At the PBEsol + non-self-consistent spin-orbit coupling on rescaled r2SCAN geometries level, a freestanding 1.17-nm-thick (112)-oriented thin film of Al3Hf (I4/mmm, No. 139) (D0₂₂ (tI8) phase, 5-atomic-layer film, temperature 300 K, current flowing along [1-10]) (remark: not checked against measurements) shows a ballistic conductance per width (Fermi level shifted by -0.2 eV) of 4.86 G₀/nm, a ballistic conductance per width (Fermi level shifted by -0.1 eV) of 4.43 G₀/nm, a ballistic conductance per width (Fermi level shifted by +0.1 eV) of 5.42 G₀/nm and a ballistic conductance per width (Fermi level shifted by +0.2 eV) of 5.13 G₀/nm.

At the PBEsol ΔSCF on HSE06 geometries level, a Hf atom (bonded to 1 H at 2.03 Å and 6 O at 2.05 to 2.19 Å; bonded to the added H; 3.5 Å into the amorphous HfO2 from the interface) at interstitial H (charge -1; 5.2 Å into the amorphous HfO2 from the interface) in a stack of amorphous SiO2 with an amorphous HfO2 overlayer (remark: atoms' shifts narrowly missed their lab check; one small model of the interface; includes a wider rearrangement of the stack; the frozen core made Hf's shifts 21% too large in test molecules) shows a core-level Hf 4f binding-energy shift (relative to the same atom without the defect) of -0.25 eV, an initial-state part of the Hf 4f shift (relative to the same atom without the defect) of -0.12 eV and a final-state (screening) part of the Hf 4f shift (relative to the same atom without the defect) of -0.13 eV.

According to B3LYP-D4/C-PCM, TS3 (aqueous Ga–O cleavage by HF2⁻, GaCl2(H2O)-OGa(OH)2(H2O) cluster model of Ga2O3) (3 further explicit waters, etchant at 1 mol/L, a path on which the metal first binds the new group; at this point: Ga-O breaks) has a Ga-O distance (bond to the leaving group) of 2.736 Å and a magnitude of the imaginary frequency of 76 cm-1.

At the r2SCAN molecular dynamics level, one impact of a neutral 25 eV Cl atom on initially adsorbate-free p(2×2) asymmetric-dimer Si(100) slab with F added at an areal density of 13.5 nm⁻² (θ = 0°, aim point 0.1 Å from the topmost Si atom, impact parameters 1.30 Å to F at 0.8 Å above the top and 1.50 Å to F at 0.6 Å above the top, T = 0 K, at peak force on the projectile) (remark: one trajectory, not a mean) shows a force on the projectile of 46.9 eV/Å, a distance from the projectile to the nearest Si atom of 1.50 Å, a depth of the projectile (below the host's highest atom, negative above it) of -1.41 Å and a kinetic energy of the projectile of 4.98 eV.

At the rev-vdW-DF2 level, isolated W atom on defective free-standing ML 1H-TaS2 (one V_S, upper S sublayer) (remark: the same calculation in r2SCAN+rVV10 missed its lab check) shows an energy relative to an adatom on the pristine sheet (at its deepest site) of 0.07 eV.

According to r2SCAN on HSE06 geometries, a complex of the H interstitial and Zr-site Sc in monoclinic ZrO2 (charge -1, spin 1/2, about C1 symmetry, nucleus: Zr with 7 O at 2.04 to 2.29 Å, 3.39 Å from the atom with the most spin) (remark: hardly checked against measurements for such a metal; this charge is never the stable one; the orbital term is left out, and may be large; the isotropic part lacks core polarization; in a test radical the isotropic part was over 25% off the all-electron value) has an axial ⁹¹Zr hyperfine coupling b (A∥ = a + 2b) of -1.56 MHz.

At the r2SCAN on HSE06 geometries level, a complex of the Cu interstitial and Hf-site Al in monoclinic HfO2 (charge +3, spin 1/2, about C1 symmetry, nucleus: Hf with 7 O at 2.02 to 2.21 Å, 2.18 Å from the atom with the most spin) (remark: the isotropic part lacks core polarization) shows an isotropic ¹⁷⁷Hf hyperfine coupling a of -15.9 MHz and an axial ¹⁷⁷Hf hyperfine coupling b (A∥ = a + 2b) of 0.62 MHz.

According to r2SCAN+rVV10//rev-vdW-DF2, the Al(CH3CH(CH2)CH3)Cl surface species on NiAl(100) cut so that Al forms the outermost layer (remark: the same calculation in rev-vdW-DF2 missed its lab check) has a formation energy (against Al(s), CH4(g), HCl(g) and H2(g)) of -0.01 eV.

At the binary-encounter-Bethe (BEB) theory on G0W0 levels//ωB97X-D3(BJ) level, gaseous ZnMe(OCH2CF3) (name: methyl(2,2,2-trifluoroethoxo)zinc) (remark: not checked against measurements) shows an electron-impact ionization rate coefficient (Maxwellian electrons, kT = 2 eV) of 1.8e-16 m³/s, an electron-impact ionization rate coefficient (Maxwellian electrons, kT = 3 eV) of 1.7e-15 m³/s, an electron-impact ionization rate coefficient (Maxwellian electrons, kT = 5 eV) of 1.3e-14 m³/s and an electron-impact ionization rate coefficient (Maxwellian electrons, kT = 10 eV) of 7.9e-14 m³/s.

According to PBE0-D3(BJ)/SMD//B3LYP-D4, the SiF3-SiH3 + ClO⁻ reaction in water (Si–Si bond oxidation, silicon cluster model) (multistep oxidation in 1 M etchant with 3 extra explicit solvent waters) (remark: this method missed its lab check; no saddle was found, so a constrained structure stands in for it) has a Gibbs energy of the first transition state relative to the separated reactants (Si-O forms and H transfer, 25 °C) of 44.2 kJ/mol.

At the r2SCAN on HSE06 geometries level, a complex of the K interstitial and Si-site Zr in quartz (SiO2) (P3_221, No. 154) (charge 0, spin 1/2, about C1 symmetry, nucleus: Zr with 4 O at 1.98 to 2.03 Å, part of the defect and with the most spin) (remark: not checked against measurements; this charge is never the stable one) shows a quadrupole coupling eQVzz/h of ⁹¹Zr of -63.9 MHz.

According to rev-vdW-DF2, the band of the twist of SiH2 bonded to two O (mixed with the bend of OH bonded to two Zn; one mode per cell) at the reacting site after the step O-H* + O-SiH3* → (O)2SiH2* + H2 (earlier: SiH3(NiPr2) binds at O-H and loses NiPr2 as HNiPr2) on amorphous InGaZnO4 surface with 6.9 OH groups per nm² (cell area 1.2 nm²) (remark: not checked against measurements; one small patch, and a learned potential made the glass; the product may have lower forms) has an infrared intensity (per cell, field normal to the surface) of 0.2 km/mol.

At the DFT (PBEsol) level, the band of the in-plane vibration of H bonded to three Ir (the higher in wavenumber of 2 such; one mode per cell) at the reacting site after the step SiHMe3 → SiMe3* + H* on bare Ir(111) (1.0 nm² cell) (remark: not checked against measurements; the product may have lower forms) shows an infrared intensity (per cell, field normal to the surface) of 0.0 km/mol.

According to ωB97M-V/SMD//B3LYP-D4 with 12 explicit outer waters, the reaction [Ca(H2O)8]²⁺ + C10H12N2O8⁴⁻ = [Ca(C10H12N2O8)(H2O)2]²⁻ + 6 H2O in water (ligand, in any protonation state: ethylenediaminetetraacetate) (remark: this method missed its lab check; the method's mean absolute error on like measurements is 2.5 log units) has a log10 of the binding constant at 25 °C of 25.4 and a standard Gibbs energy of reaction at 25 °C of -144.9 kJ/mol.

At the r2SCAN meta-GGA level, Zn0.67Mg0.33O (wurtzite), Be content 4.17% of cation sites (stress-free, Zn30Mg16Be2O48 SQS supercell, one configuration) (remark: not checked against measurements) shows a static permittivity perpendicular to c (at fixed strain) of 7.39 and a static permittivity along c (at fixed strain) of 8.33.

According to rev-vdW-DF2 with spin-orbit coupling, a parallel-oriented AlSe-on-SnS2 heterobilayer (GaSe-type AlSe), AbC-BccB (site order bottom to top, uppercase = anion, coherently strained layers) (remark: not checked against measurements) has a valence band maximum relative to the vacuum above (at 0.31 of the way from Γ to K) of -5.997 eV, a share of the valence band maximum on layer 1 from the bottom of 9 %, a share of the valence band maximum on layer 2 from the bottom of 91 %, a conduction band minimum relative to the vacuum above (at M) of -5.391 eV, a share of the conduction band minimum on layer 1 from the bottom of 98 % and a share of the conduction band minimum on layer 2 from the bottom of 2 %.